DFT results

With r2SCAN, we obtain for the sodium copper telluride NaCu3Te2 in C2/m a volume of 21.6 Å³ per atom.
Calculations on the lithium telluride LiTe2 in P-3m1 with r2SCAN yield a magnetization M of 0.00 μB/atom.
With r2SCAN, we obtain for intermetallic HfTaTc in I4mm a heat of formation of -0.39 eV per atom.
Calculations on the magnesium ruthenium silicide MgRu2Si2 in I4/mmm with r2SCAN yield a mass density of 6.00 g/cc, a signed distance to the hull of all other phases (positive above) of 34 meV/atom, an E_coh per atom of 5.26 eV per atom and a DOS at the Fermi level of 0.19 per eV per atom.